First-principles data

When the gas-phase ion-pair formation e⁻ + SiMe(OMe)2 → Si(OMe)2⁺ + CH3⁻ + e⁻ is calculated with CCSD(T)//ωB97X-D3(BJ) (remark: not checked against measurements), the 0 K thermochemical threshold energy is 10.19 eV. When the electron-attachment-induced fragmentation of vapor-phase OsO<sub>4</sub> into OsO<sub>3</sub>⁻ and neutral O is calculated with B2GP-PLYP-D3(BJ)//ωB97X-D3(BJ) (remark: not checked against measurements), the 0 K thermochemical threshold energy is 2.62 eV.